The (100) surface of Pt3Cu4 [I4/mmm] (5.5 Å film) was studied in HSE06, where its calculated VBM–CBM gap equals 0.00 eV.
a CoNb8(100) slab [I4/mmm] (t_film = 9.6 Å) was studied in HISS, where its calculated VBM–CBM gap equals 0.00 eV.
Within HSE06, Cs2RuO2Cl4 [I4/mmm] is found to have a calculated VBM–CBM gap of 3.27 eV.
PtNi2I9 [P3] was studied in PBEsol+DMFT, where its calculated VBM–CBM gap equals 0.00 eV.
Within GGA-PBEsol, a D022 Pt3V(100) slab [I4/mmm] (t_film = 5.8 Å) is found to have a calculated VBM–CBM gap of 0.00 eV.
Within HSE06, a Mo3Nb2Si10(010) slab [Fmmm] (t_film = 8.0 Å) is found to have a calculated VBM–CBM gap of 0.00 eV.
Within r²SCAN, a BiHgBaRb(110) slab [F-43m] (t_film = 5.9 Å) is found to have a calculated VBM–CBM gap of 1.10 eV.
Pt2FeTa [I4/mmm] was studied in HSE06, where its calculated VBM–CBM gap equals 0.00 eV.
Within HSE06, the (100) surface of CaPbO3 [Pnma] (8.9 Å film) is found to have a calculated VBM–CBM gap of 1.82 eV.
Within HSE06, Au2GdSi2 [I4/mmm] is found to have a calculated VBM–CBM gap of 0.00 eV.
Within HISS, an ultrathin sheet of 1T-VBr2 (2L) (remark: not the ground state) is found to have a calculated VBM–CBM gap of 5.10 eV.
a TaCrC2(110) slab [P4/mmm] (t_film = 6.5 Å) was studied in LDA (remark: doubtful), where its calculated VBM–CBM gap equals 0.00 eV.
Within GGA-PBEsol, the (110) surface of Cs3CoH6 [Fm-3m] (9.3 Å film) is found to have a calculated VBM–CBM gap of 0.80 eV.
a Cu2NpGe2(100) slab [I4/mmm] (t_film = 8.0 Å) was studied in GGA-PBEsol, where its calculated VBM–CBM gap equals 0.00 eV.
SnIn3 [I4/mmm] was studied in HISS, where its calculated VBM–CBM gap equals 0.00 eV.
Within r2SCAN+rVV10, a ZrCu2Rb2S4(010) slab [C2/m] (t_film = 3.8 Å) is found to have a calculated VBM–CBM gap of 2.23 eV.
Within r²SCAN, an ordered Cd0.8Hg0.2Se0.2Te0.8(010) slab [Cm] (t_film = 4.5 Å) is found to have a calculated VBM–CBM gap of 2.17 eV.
BiRh2PS2 [P21] was studied in LDA, where its calculated VBM–CBM gap equals 0.65 eV.
Within HSE06, TaMn2Ge [Fm-3m] is found to have a calculated VBM–CBM gap of 0.00 eV.
YSc2Hf3C6 [C2/m] was studied in HSE06, where its calculated VBM–CBM gap equals 0.00 eV.
LuNaSO [Fdd2] was studied in B1WC (remark: doubtful: the cell's symmetry or starting geometry may have kept it from a lower structure), where its calculated VBM–CBM gap equals 3.68 eV.
a MoZrHf(100) slab [I4mm] (t_film = 6.7 Å) was studied in HSE06, where its calculated VBM–CBM gap equals 0.00 eV.
Within PBEsol+D3(BJ), the (010) surface of AgSbS2 [Pnma] (9.6 Å film) is found to have a calculated VBM–CBM gap of 1.39 eV. As measured, bulk AgSbS2 (phase not stated) has a band gap of 1.73 eV.
Within HSE06, Au6Ba2Ge3 [P-62m] is found to have a calculated VBM–CBM gap of 0.00 eV.
Within HSE06@PBE, YLuF6 [Fm-3m] is found to have a calculated VBM–CBM gap of 9.32 eV.
CoPTe [Pbca] was studied in HSE06, where its calculated VBM–CBM gap equals 0.94 eV.
Within GGA-PBEsol, the (110) surface of LiCu2Si [Fm-3m] (6.0 Å film) is found to have a calculated VBM–CBM gap of 0.00 eV.
Within GGA-PBEsol, a V2S3(11-20) slab [R-3c] (t_film = 8.4 Å) is found to have a calculated VBM–CBM gap of 0.00 eV.
Within HSE06+D3, an ultrathin sheet of AlInS2Se [Cmc21] (2L) is found to have a calculated VBM–CBM gap of 2.89 eV.
Ca4GeS5 [I4] was studied in HSE06, where its calculated VBM–CBM gap equals 2.95 eV.
a Ga2IrRuSr(100) slab [I-4m2] (t_film = 10.6 Å) was studied in HSE03, where its calculated VBM–CBM gap equals 0.00 eV.
Within r2SCAN+D3(BJ)-ATM, the (100) surface of InGaAs2 [P-4m2] (18.7 Å film) is found to have a calculated VBM–CBM gap of 0.83 eV. Measurements on Ga0.5In0.5As (alloy, F-43m) find a band gap of 0.72 eV (polycrystal, 300 K, direct, n = 5e16 to 2.5e18 cm-3, photoconductivity).